Simulation summary

* Fe1 O5 P1 Zn1 (P1̄), As substitutional on P (AsP), 1 in 4: DFT-LDA (remark: doubtful: it includes the strain energy of another functional's geometry) energy of substitution 4.24 eV
* As3 La6 Se2 Te1 (P1̄): r2SCAN+SOC DOS within ~0.4 eV of E_F 0.408 states/eV per atom